First-principles data

r2SCAN gives an O atom (bonded to 2 In and 1 Ga; 2.83 Å from the defect) at an O vacancy holding one H (charge +1; as H on metal; the missing O was bonded to 3 In and 1 Ga; nearest metals In at 1.9 Å, In at 2.2 Å, In at 2.6 Å, Ga at 2.7 Å and In at 3.8 Å) in amorphous In-Ga-Zn-O (In:Ga:Zn = 3:2:1) (remark: such values missed their lab check; a learned potential made the glass) a ¹⁷O quadrupolar coupling constant C_Q of 5.32 MHz and an EFG asymmetry parameter η of 0.12. r2SCAN gives F at an interstitial site in amorphous In-Ga-Zn oxide (In:Ga:Zn = 3:1:2 at. ratio) (fluoride bridging three Zn atoms when the charge is -1, Zn–F bonds 1.93 Å, 2.09 Å and 2.16 Å long, E_F at the conduction band bottom, F chemical potential taken from ½F2) (remark: a learned potential made the glass; not checked against measurements; one site in one model; includes a lasting rearrangement of the glass) an energy of formation for charge state -1 of -3.33 eV. DD-PBE0 on HSE06 geometries gives Si on C's site next to a vacancy of C in 4H-SiC in P63mc (4H polytype, charge -1, spin 1/2, on the quasi-cubic site of C and the quasi-cubic site of C, about C1 symmetry, nucleus: Si with 3 C at 1.90 to 1.96 Å, 2.89 Å from the atom with the most spin) (remark: the isotropic part lacks core polarization) a Fermi-contact hyperfine coupling a for silicon-29 of -283 MHz and an anisotropic part b of the silicon-29 hyperfine interaction (where A∥ = a + 2b) of -20.6 MHz. PBE0-D3(BJ) predicts that the gas-phase reaction SnCl3(OiPr) → SnCl3 + OiPr (remark: not checked against measurements) has a BDE_298 of 289.5 kJ mol⁻¹ and an entropy change of the reaction at 298 K and 1 bar of 181 J/(mol K).